Computed values

When Ge2RuI6 in R-3 is calculated with r²SCAN+rVV10, the calculated density is 5.57 g cm⁻³, the E_compound − E_competing phases is 82 meV/atom and the cohesive energy is 2.81 eV/atom.

When Ta₅Ti₄C₈F₂ in P3m1, No. 156 is calculated with r²SCAN+rVV10, the calculated density is 9.60 g cm⁻³, the E_compound − E_competing phases is 35 meV/atom, the cohesive energy is 7.82 eV/atom and the N(E_F) is 0.30 per eV per atom.

When Ca₂BN in C2/m, No. 12 is calculated with r²SCAN+rVV10, the calculated density is 2.22 g cm⁻³, the E_compound − E_competing phases is 18 meV/atom, the cohesive energy is 4.73 eV/atom and the N(E_F) is 0.29 per eV per atom.

When Ir₃LaB₂ in P6/mmm, No. 191 is calculated with r2SCAN, the calculated density is 14.70 g cm⁻³, the E_compound − E_competing phases is 31 meV/atom, the cohesive energy is 6.99 eV/atom and the N(E_F) is 0.31 per eV per atom.